GGA-PBEsol run on Mg5SSe4 (space group #71) (remark: doubtful) finished: mean electron mass = 0.29 m_e
rVV10 run on Cu2MoSe4 (space group #121), nanosheet, 1L finished: electron affinity = 4.39 eV
HISS run on MgAuF5 (space group #2) (remark: doubtful) finished: computed widest gap near the Fermi level = 5.569 eV
vdW-DF3-opt2 run on NiAgCu2 (space group R-3m) finished: density of states within about 0.2 eV of the Fermi level = 0.542 states/eV per atom, mean Fermi velocity = 5.407 10⁵ m/s
HSE run on Co4PdNi (space group P3m1), (11-20) surface, 3.8 Å film finished: computed band gap = 0.00 eV
HSE03 run on ZrGeSSe3 (space group Cmc21), sheet, 2 layers finished: ionization energy = 5.36 eV
MS0 run on Ga2Al3P5 (space group #119), neutral oxygen in an interstitial position, relative to the pure elements, supercell of 50 atoms (remark: doubtful: it includes the strain energy of another functional's geometry) finished: defect formation energy = -2.08 eV
r²SCAN run on Sn6B3O9BrCl2 (space group R3) finished: volume = 18.6 Å³/atom
HISS+SOC run on NaAlI4 (space group I-4), (100) surface, 17.8 Å film (remark: doubtful: it includes the strain energy of another functional's geometry) finished: surface energy = 0.02 J/m2
r²SCAN run on TiVAl2 (space group I4/mmm), (100) surface, 5.8 Å film (remark: doubtful) finished: spin polarisation near the Fermi level = -26.23 %, largest spin moment on one atom = 2.082 μB
r²SCAN run on MgTa2O6 (space group C2/m) finished: density = 7.190 g/cm³, mean distance to the nearest neighbour = 1.885 Å, lattice constant a = 9.848 Å, lattice constant b = 3.760 Å, lattice constant c = 6.662 Å, β of the conventional cell = 115.5 °
LDA run on HfB12 (space group #225) finished: density of states within about 0.4 eV of the Fermi level = 0.098 states/eV per atom
PBEsol+DMFT run on Ir8Co (space group #139), (100) slab, 8.0 Å slab finished: largest lasting moment of a d shell in the paramagnet = 0.461 μB, largest instantaneous moment of a d shell = 1.573 μB, mass enhancement of the quasiparticles = 1.134
HSE run on TaNbNi (space group #70), (010) slab, 8.4 Å slab finished: computed band gap = 0.00 eV
optPBE-vdW run on HfPd2In (space group #123), +1.6% biaxial strain in the (001) plane, indexed on the ordered cell finished: density of states within about 0.4 eV of the Fermi level = 0.546 states/eV per atom
GGA-PBEsol run on Ta3Nb2Fe (space group #65), (010) slab, 13.5 Å slab finished: work function = 4.72 eV
r²SCAN run on Ga6PAs5 (space group #115), neutral phosphorus-on-arsenic antisite defect (site 2 of 3), relative to the pure elements, supercell of 24 atoms finished: defect formation energy = -0.09 eV
GGA-PBEsol run on Ca2MgV2O8 (space group #166) finished: volume = 12.4 Å³/atom
optPBE-vdW run on Au2Ag (space group I4/mmm), neutral B interstitial, 27-atom cell finished: density of states within about 0.4 eV of the Fermi level = 0.302 states/eV per atom
r²SCAN run on WCr, film with its surfaces parallel to the (001) planes, ~12 Å thick, outermost W replaced by Mo finished: work function = 3.99 eV
GGA-PBEsol run on Ni5Cu3Au (space group #44) finished: mean distance from Au to its 12 nearest neighbours = 2.578 Å
GGA-PBEsol run on Ga8P3As3Sb2 (space group #38), erbium-for-gallium substitution (next to 4 P), 1/16 substitution (remark: doubtful) finished: net spin moment of the cell = 2.658 μB, largest spin moment on one atom = 2.598 μB
HSE run on Rb2KRhCl6 (space group #164), neutral rhodium self-interstitial, simulation box of 30 atoms (remark: doubtful) finished: computed widest gap near the Fermi level = 1.075 eV
SOGGA run on ScAgTe2 (space group #164), (11-20) slab, 10.4 Å slab (remark: doubtful: it includes the strain energy of another functional's geometry) finished: surface energy = 0.60 J/m2